| formula | symmetry | theory | remark | energy relative to the composition-weighted average of CaTlSbCl$_6$ and CaTlSbBr$_6$ in their P312 forms [meV/atom] |
|---|---|---|---|---|
| CaTlSbBr3Cl3 | P1 | ωB97X | doubtful: it includes the strain energy of another functional's geometry | -1.484 |
| TlCaSbBr$_5$Cl | P1 | DFT (LDA) | doubtful: it includes the strain energy of another functional's geometry | -0.084 |